r²SCAN+D3(BJ)-ATM run on Na2LiRh3O6 [C2/m], (010) surface, 4.7 Å film finished: surface energy σ = 2.25 J m-2